DFT results

VGa in No. 63, -0.75% biaxial strain in the (001) plane by CHGNet 0.3.0 (machine-learned potential) → energy relative to the unstrained cell 0.668 meV/atom, mean in-plane stress, positive in tension -1.082 GPa
wurtzite AlSb in P63mc, -1.5% biaxial strain in the (0001) plane by DFT-PBEsol → energy relative to the unstrained cell 5.100 meV/atom, mean in-plane stress, positive in tension -1.866 GPa
dilithium peroxide in No. 136, -0.8% uniaxial strain along [100] by DFT-PBEsol → energy relative to the unstrained cell -0.002 meV/atom, uniaxial stress, positive in tension 0.035 GPa
zincblende gallium mononitride in No. 216, -0.8% biaxial strain in the (001) plane by CHGNet 0.3.0 (machine-learned potential) → energy relative to the unstrained cell 1.010 meV/atom, mean in-plane stress, positive in tension -1.540 GPa
α-quartz germanium(IV) oxide in No. 152, +3% biaxial strain in the (0001) plane, other dimensions held by r2SCAN+D3(BJ) → energy relative to the unstrained cell 6.290 meV/atom, mean in-plane stress, positive in tension 2.385 GPa
ThSe2Cl2 in No. 12, -1.5% biaxial strain in the (001) plane by rVV10 → energy relative to the unstrained cell 2.730 meV/atom, mean in-plane stress, positive in tension -0.993 GPa
wurtzite indium monophosphide in No. 186, +4.5% shear strain between [11-20] and [0001] by GFN1-xTB (tight binding) → energy relative to the unstrained cell 3.412 meV/atom, shear stress 0.910 GPa
BeZn3Te4 in P-43m, -3% biaxial strain in the (001) plane by BLYP+D3(BJ)-ATM → energy relative to the unstrained cell 11.54 meV/atom, mean in-plane stress, positive in tension -2.424 GPa